DFT (r2SCAN) gives Ag3CuO2 in R-3m a lattice constant a of 6.967 Å and a c of 7.101 Å.

DFT (r2SCAN) gives Ta substituting for Mo in Ti6MoFe in I4/mmm (1 in 4) a lattice constant a of 4.381 Å, a c of 13.24 Å, an average bond length at the dopant site (8 nearest neighbors) of 2.678 Å and an atomic volume change ΔΩ/Ω0 of 0.625 %.

DFT (r2SCAN) predicts that P-site Te (TeP) (4-fold site) in magnesium tetraphosphide (MgP₄) in P1̄ (site fraction 1/24) has a lattice constant a of 5.119 Å, a lattice parameter b of 5.214 Å, a c of 7.601 Å, an average bond length at the dopant site (2 nearest neighbors) of 2.554 Å and an atomic volume change ΔΩ/Ω0 of 1.709 %.

DFT (r2SCAN) predicts that In-site Si (SiIn) in corundum-type indium sulfide (site fraction 1/12) has a lattice constant a of 6.551 Å, a c of 17.73 Å, an average bond length at the dopant site (6 nearest neighbors) of 2.433 Å and an atomic volume change ΔΩ/Ω0 of -1.514 %.

DFT (r2SCAN) predicts that Sc substituting for In in PdIn in Pm-3m (1 in 16) has a lattice constant a of 3.267 Å, an average bond length at the dopant site (8 nearest neighbors) of 2.813 Å and an atomic volume change ΔΩ/Ω0 of 0.102 %.

DFT (r2SCAN) gives LaAu4ZnAl2 in R-3m a lattice constant a of 4.405 Å and a c of 27.54 Å.

HSE06+D3 gives RhSbSe₄ in C2/m a lattice constant a of 12.10 Å, a lattice parameter b of 3.713 Å, a c of 6.400 Å, a D_calc of 6.352 g cm⁻³, a ⟨dNN⟩ of 2.504 Å and a ∠(a, c) of the conventional cell of 100.5 °.

DFT (r2SCAN) predicts that CaLaPd2As2 in P-3m1 has a lattice constant a of 4.311 Å and a c of 8.160 Å.

DFT (r2SCAN) predicts that Ta-site Ti (TiTa) (site 2 of 4) in Ta₇Mo in P2/m (site fraction 1/28) has a lattice constant a of 2.860 Å, a lattice parameter b of 9.235 Å, a c of 5.446 Å, an average bond length at the dopant site (8 nearest neighbors) of 2.836 Å and an atomic volume change ΔΩ/Ω0 of -0.193 %.

DFT (r2SCAN) predicts that Zn-site Sb (SbZn) in Ra₂ZnTeO₆ in Fm3̄m (site fraction 1/4) has a lattice constant a of 8.383 Å, an average bond length at the dopant site (6 nearest neighbors) of 2.209 Å and an atomic volume change ΔΩ/Ω0 of 3.892 %.

DFT (r2SCAN) gives O-site S (SO) in Ca₆Ge₂O in P2₁/c (site fraction 1/4) a lattice constant a of 6.815 Å, a lattice parameter b of 7.204 Å, a c of 11.86 Å, an average bond length at the dopant site (6 nearest neighbors) of 2.694 Å and an atomic volume change ΔΩ/Ω0 of 5.781 %.

DFT (r2SCAN) gives Pt-site Zn (ZnPt) (next to 3 Ga, 4 Pt and 4 Y) in Y₂Pt₄InGa in P3̄m1 (with 6.25% zinc) a lattice constant a of 4.466 Å, a c of 9.040 Å, an average bond length at the dopant site (11 nearest neighbors) of 2.886 Å and an atomic volume change ΔΩ/Ω0 of 0.284 %.